DFT results

Compound  Space group  Method  Nearest neighbours (Ir–Ir) [Å]  Nearest neighbours (Co–Ir) [Å]  Nearest neighbours (Nb–Ir) [Å]
NbCoIr2  Cmcm  r²SCAN  2.65  2.66  2.67